B3PW91 gives β-gallium(III) oxide [#12] (+1% (001) biaxial strain) a calculated smallest direct gap of 4.274 eV. In experiments on unstrained Ga2O3 (β, C2/m), the smallest direct gap is 4.9 eV (ARPES). r²SCANh predicts that MgSbO2F [#11] ([001] axis strained by +2%, remaining dimensions unchanged) has a calculated energy band gap of 4.44 eV. DFT-HSE06 gives Ga2B4As3Sb3 [P3m1] a calculated smallest direct gap of 0.839 eV. rigid-ion Morse (force field) gives TiZn6O8 [#225] (+0.75% [111] uniaxial strain) an energy relative to the unstrained structure of 0.455 meV per atom and a σ_uniaxial (tensile > 0) of 1.942 GPa.